Relaxed structures from a DFT study of Cu on B's site in BN (F-43m)

They can include metastable forms, forms that only their symmetry keeps from distorting, and reference structures, such as a clean host or a free molecule. Many lattices were held, and may come from another functional. Learned potentials proposed many of the starting structures, and made any amorphous part.

A supercell with the defect (107 B, 1 Cu and 108 N atoms, charge -1, net moment 1 μB), relaxed in HSE06:
216
Lattice="0 10.8294 0 -10.8294 0 0 0 0 10.8294" pbc="T T T"
B -9.021 1.804 -0.001
B -5.413 1.804 0.003
B -7.212 3.614 0.005
B -9.025 5.415 0
B -0.007 7.215 0.005
B -9.028 9.025 -0.001
B -1.806 9.025 0.003
N -2.591 4.357 0.742
N -4.625 6.471 0.747
N -9.92 0.896 0.9
N -6.322 0.899 0.901
N -2.705 0.898 0.899
N -8.123 2.706 0.902
N -4.512 2.696 0.902
N -0.873 2.676 0.894
N -9.927 4.511 0.9
N -6.31 4.517 0.907
N -8.122 6.318 0.901
N -0.909 6.313 0.906
N -9.926 8.123 0.902
N -2.708 8.134 0.902
N -6.345 8.153 0.896
N -8.129 9.933 0.901
N -4.515 9.932 0.899
N -0.897 9.931 0.901
B -9.025 0 1.805
B -5.417 0 1.805
B -1.803 0 1.805
B -10.82 1.795 1.8
B -7.231 1.793 1.81
B -3.611 1.803 1.805
B -9.025 3.611 1.805
B -5.427 3.582 1.839
B -1.795 3.585 1.772
B -7.21 5.414 1.805
Cu -3.607 5.413 1.81
B -0.009 5.415 1.804
B -9.025 7.219 1.805
B -5.423 7.244 1.774
B -1.793 7.248 1.837
B -10.818 9.036 1.809
B -7.229 9.034 1.801
B -3.609 9.027 1.805
N -8.13 0.895 2.709
N -4.516 0.898 2.711
N -0.898 0.9 2.708
N -9.927 2.707 2.707
N -6.35 2.673 2.715
N -2.71 2.697 2.707
N -8.123 4.511 2.709
N -0.91 4.518 2.702
N -9.927 6.319 2.709
N -6.309 6.311 2.703
N -8.122 8.123 2.708
N -4.51 8.133 2.708
N -0.87 8.156 2.715
N -9.919 9.934 2.709
N -6.321 9.93 2.708
N -2.704 9.932 2.711
N -4.636 4.351 2.867
N -2.587 6.48 2.865
B -10.826 0.003 3.612
B -3.61 0 3.613
B -9.029 1.804 3.611
B -5.423 1.791 3.621
B -1.807 1.805 3.607
B -7.229 3.602 3.618
B -3.637 3.575 3.645
B -0.008 3.615 3.605
B -9.025 5.415 3.609
B -5.426 5.38 3.637
B -1.794 5.449 3.636
B -10.82 7.228 3.618
B -7.212 7.214 3.605
B -3.585 7.255 3.646
B -9.021 9.025 3.611
B -5.412 9.025 3.608
B -1.797 9.038 3.621
B -7.223 10.827 3.612
N -9.928 0.903 4.514
N -6.324 0.893 4.52
N -2.706 0.898 4.517
N -8.13 2.702 4.518
N -0.903 2.708 4.512
N -9.927 4.513 4.514
N -6.349 4.505 4.547
N -2.71 4.513 4.523
N -8.123 6.317 4.514
N -4.511 6.317 4.524
N -0.872 6.325 4.545
N -9.919 8.128 4.518
N -6.316 8.121 4.512
N -8.122 9.926 4.515
N -4.515 9.931 4.518
N -0.895 9.936 4.519
N -4.517 2.664 4.555
N -2.703 8.165 4.555
B -9.025 0 5.415
B -1.802 0.003 5.418
B -7.224 1.801 5.418
B -3.614 1.789 5.431
B -0.001 1.807 5.413
B -9.029 3.609 5.415
B -5.422 3.599 5.428
B -1.808 3.613 5.414
B -10.819 5.42 5.425
B -7.231 5.41 5.426
B -3.61 5.415 5.416
B -9.021 7.221 5.415
B -5.412 7.216 5.415
B -1.798 7.231 5.428
B -10.825 9.028 5.418
B -7.218 9.023 5.413
B -3.606 9.041 5.431
B -5.417 10.826 5.418
N -8.125 0.9 6.319
N -4.515 0.892 6.326
N -0.899 0.903 6.317
N -9.928 2.706 6.316
N -6.325 2.7 6.325
N -2.706 2.703 6.321
N -8.13 4.511 6.324
N -4.516 4.509 6.321
N -0.898 4.512 6.32
N -9.919 6.319 6.323
N -6.322 6.317 6.32
N -2.704 6.32 6.321
N -8.122 8.124 6.317
N -4.514 8.127 6.321
N -0.895 8.129 6.325
N -9.925 9.929 6.319
N -6.32 9.927 6.317
N -2.705 9.937 6.326
B -10.828 0 7.22
B -7.221 0 7.22
B -3.61 0 7.22
B -9.025 1.804 7.22
B -5.418 1.801 7.222
B -1.802 1.802 7.217
B -10.827 3.609 7.217
B -7.223 3.608 7.222
B -3.61 3.608 7.219
B -9.025 5.415 7.22
B -5.417 5.414 7.219
B -1.803 5.415 7.219
B -10.826 7.221 7.222
B -7.222 7.221 7.217
B -3.61 7.222 7.219
B -9.024 9.025 7.22
B -5.417 9.027 7.217
B -1.802 9.028 7.222
N -9.925 0.9 8.121
N -6.32 0.902 8.123
N -2.705 0.893 8.113
N -8.122 2.705 8.123
N -4.515 2.702 8.118
N -0.895 2.701 8.114
N -9.92 4.511 8.116
N -6.321 4.511 8.119
N -2.705 4.509 8.118
N -8.129 6.318 8.116
N -4.515 6.32 8.118
N -0.897 6.318 8.119
N -9.927 8.124 8.123
N -6.324 8.128 8.115
N -2.705 8.127 8.118
N -8.124 9.929 8.121
N -4.515 9.936 8.113
N -0.899 9.927 8.122
B -9.025 0 9.025
B -5.417 0.002 9.022
B -10.826 1.802 9.022
B -7.219 1.806 9.027
B -3.607 1.789 9.009
B -9.021 3.609 9.024
B -5.413 3.612 9.024
B -1.798 3.599 9.012
B -10.819 5.41 9.014
B -7.229 5.419 9.015
B -3.61 5.415 9.023
B -9.028 7.22 9.024
B -5.421 7.23 9.012
B -1.806 7.217 9.024
B -7.223 9.027 9.022
B -3.613 9.04 9.009
B -0.001 9.023 9.027
B -1.802 10.827 9.022
N -8.122 0.902 9.926
N -4.515 0.898 9.923
N -0.895 0.894 9.921
N -9.92 2.702 9.922
N -6.316 2.708 9.928
N -2.704 2.666 9.885
N -8.122 4.512 9.927
N -4.511 4.512 9.916
N -0.872 4.506 9.894
N -9.927 6.317 9.926
N -6.346 6.323 9.896
N -2.708 6.317 9.915
N -8.129 8.127 9.922
N -0.903 8.122 9.928
N -4.515 8.163 9.886
N -9.927 9.927 9.926
N -6.324 9.934 9.921
N -2.705 9.931 9.923
B -7.222 0.002 10.828
B -3.61 0 10.827
B -1.798 1.792 10.818
B -10.821 3.603 10.821
B -3.587 3.575 10.794
B -5.424 5.445 10.804
B -1.794 5.383 10.802
B -7.228 7.226 10.822
B -3.632 7.254 10.794
B -5.421 9.037 10.819
B -10.826 10.827 10.828
